{"compound": "Si(100)-(2×1), with one Br on each dimer atom", "system": "etch step (*Si)2(*SiBr)SiBr + HF(g) → (*Si)2(*SiBr)SiF + HBr(g) (HF replacing Br), 1.18 nm² cell", "method": "r²SCAN+rVV10", "Δμ_z per cell (TS − initial surface, z pointing out of the surface) [e Å]": 0.06, "Hirshfeld charge of the reacting Si in the TS [e]": 0.14, "Hirshfeld charge of the reacting Br in the TS [e]": -0.03, "Hirshfeld charge of the reacting F in the TS [e]": -0.13, "Hirshfeld charge of the reacting H in the TS [e]": 0.08, "outward surface dipole change per cell from before to after the step, with any gas-phase product removed [e Å]": -0.05}